At the PBEsol level, W₂Mo₄RuAg (Pmmm) shows an average volume per atom of 15.3 Å³ per atom.
According to PBEsol, Heusler TiCo2Al (Fm-3m) has a lowest q = 0 optical phonon frequency ν_opt (minus sign if imaginary) of 226.2 1/cm.
At the PBEsol level, ScNb₂Al (P4/mmm) shows a stiffness matrix element C11 of 146.7 GPa, a stiffness matrix element C12 of 160.9 GPa, a stiffness matrix element C13 of 86.02 GPa, a stiffness matrix element C33 of 197.2 GPa, a stiffness matrix element C44 of 77.75 GPa and an isotropically averaged Drude plasma energy of 3.557 eV.
According to HSE06, ScIrRhGa (F-43m) has a bulk modulus B of 198 GPa.
At the LDA level, Nb₅Zn (Cmmm) shows a calculated E_gap of 0.00 eV.
According to PBEsol, ordered In₀.₂₅Ga₀.₇₅Sb (P-4m2) has a polycrystalline shear modulus in the Voigt-Reuss-Hill approximation of 25.91 GPa, a Hill Young's modulus EH of 66.00 GPa, a stiffness matrix element C11 of 86.04 GPa, a stiffness matrix element C12 of 23.29 GPa, a stiffness matrix element C13 of 36.30 GPa and a stiffness matrix element C33 of 73.63 GPa.
At the r2SCAN level, ordered Zn₀.₅Cd₀.₅SnPAs (C2) (uniaxial strain ∥ [001]: +3%) shows a d_max from Sn to its first coordination shell of 2.618 angstrom and a mean lateral strain ε_lat of -0.989 %.
According to HISS, Pd₂AsTe (P-6m2) has an average volume per atom of 19.2 Å³ per atom.